cubic B3N6NaSr4 (No. 229) by Boltzmann equation in r2SCAN → off-diagonal fraction κOD/κL at 300 K (BTE, r2SCAN) 7.81 %, κL anisotropy (max/min) at 300 K from the r²SCAN phonon BTE 1.00, lattice thermal conductivity along the least conductive direction at 300 K (BTE, r2SCAN) 3.87 W/(m K), r2SCAN average phonon linewidth-to-frequency ratio at 300 K 3.5 %, average κL (r2SCAN, 300 K) 3.87 W/(m K)